Computed values

Task: estimate the r²SCAN result for an O vacancy with added NH near the interface of amorphous HfO2 on amorphous In2O3 (2.0 Å into the amorphous HfO2 from interface 1) (remark: one site in one model; shallow levels aren't counted; the passivant doesn't stay bonded at the defect; includes a wider rearrangement of the stack).
Answer: stable charge with the Fermi level at the VBM of amorphous In2O3 4 e and stable charge with the Fermi level at the CBM of amorphous In2O3 0.00 e